Calculated properties

Within HSE, LiNiFeF6 in P42nm is found to have a magnitude of the largest Fe magnetic moment within atomic spheres of 4.13 Bohr magnetons and a magnitude of the largest Ni magnetic moment within atomic spheres of 1.75 Bohr magnetons.
Within HSE, Cs2MnV2O6Br2 in Cmm2 is found to have a magnitude of the largest Mn magnetic moment within atomic spheres of 4.08 Bohr magnetons.
C4H14CuK2N6O8 in P21/c, no. 14 was studied in HSE, where its magnitude of the largest Cu magnetic moment within atomic spheres equals 0.71 Bohr magnetons.
V2Y2O7 in P-1, no. 2 was studied in HSE, where its magnitude of the largest V magnetic moment within atomic spheres equals 1.35 Bohr magnetons.
Fe8Sr12O27 in P-1, no. 2 was studied in HSE, where its magnitude of the largest Fe magnetic moment within atomic spheres equals 3.67 Bohr magnetons and its magnitude of the largest O magnetic moment within atomic spheres equals 0.26 Bohr magnetons.
Within HSE, UCsCl4 in C2/c, no. 15 is found to have a magnitude of the largest U magnetic moment within atomic spheres of 2.59 Bohr magnetons.
CuRb2F6 in I4/mmm, no. 139 was studied in HSE, where its magnitude of the largest Cu magnetic moment within atomic spheres equals 0.52 Bohr magnetons and its magnitude of the largest F magnetic moment within atomic spheres equals 0.14 Bohr magnetons.
Cr2RbF7 in P2/m, no. 10 was studied in HSE, where its magnitude of the largest Cr magnetic moment within atomic spheres equals 2.35 Bohr magnetons.
PdNi5S8 in F-43m, no. 216 was studied in HSE, where its magnitude of the largest Ni magnetic moment within atomic spheres equals 1.31 Bohr magnetons, its magnitude of the largest Pd magnetic moment within atomic spheres equals 0.55 Bohr magnetons and its magnitude of the largest S magnetic moment within atomic spheres equals 0.17 Bohr magnetons.
BaSm2CuO5 in Pnma was studied in HSE (remark: 4f moments left out), where its magnitude of the largest Cu magnetic moment within atomic spheres equals 0.71 Bohr magnetons.
Within HSE, PdCoSr2O6 in P-1, no. 2 is found to have a magnitude of the largest Co magnetic moment within atomic spheres of 2.68 Bohr magnetons.
Within HSE, Cs3ZnF6 in C2/m is found to have a magnitude of the largest Zn magnetic moment within atomic spheres of 0.28 Bohr magnetons and a magnitude of the largest F magnetic moment within atomic spheres of 0.23 Bohr magnetons.